First-principles data

Crystal  Space group  Method  Remark  Result
monoclinic PbMgZn2Se2Te2  #8  GGA-PBEsol  doubtful  m_e* 0.47 mₑ
CdSiTeO6  P312  r²SCAN  doubtful  direction-averaged hole mass m_h (harmonic mean) 1.166 mₑ